DFT-r2SCAN gives a (103) slab of Be1 Ni2 V1 [P4/mmm] (without spin polarization) a surface energy γ of 2.90 J m⁻². DFT-r2SCAN gives Ba3 O8 Ta2 [R-3m] a shear elastic modulus of 28 GPa and an E of 74 GPa.